DFT results

orthorhombic Bi2ZnCa2 (Cmc2_1)
functional: HSE06 with spin–orbit coupling
thermopower S (undoped, c direction, 300 K): 29 μV K⁻¹
thermopower S (undoped, c direction, 600 K): 43 μV K⁻¹
thermopower S (undoped, c direction, 900 K): 49 μV K⁻¹